First-principles data

* Zr5Si3 (Fmmm), Al substituting for Si (9-fold site), 1 in 12: r2SCAN+D3(BJ)-ATM+SOC density of states within about 0.4 eV of the Fermi energy 0.888 states/eV per atom
* tetragonal Nb<sub>5</sub>Se<sub>4</sub> (#87), Si<sub>Nb</sub> center (7-fold site), 1 out of 15: HSE06 density of states within about 0.4 eV of the Fermi energy 0.378 states/eV per atom